PBE+D3(BJ) run on wurtzite GaP in P63mc, (10-10) surface, 13.4 Å film finished: valence band maximum below the vacuum level = 5.2 eV [experiment: GaP (F-43m): ionisation energy 5.83 eV (photothreshold)]
PBE+D3 run on CdCl2 in R-3m, free-standing 2D crystal, 1 layer finished: valence band maximum below the vacuum level = 8.0 eV